Simulation summary

a Si vacancy near the interface of SiO2 on Si(110), 8.6 Å into the Si from interface 1, at a site bonded to 4 Si by TASK (remark: one site in one model; shallow levels aren't counted) => charge state of lowest formation energy with EF at the silicon valence band edge 0.00 e, stable charge state at the Si CBM -2 e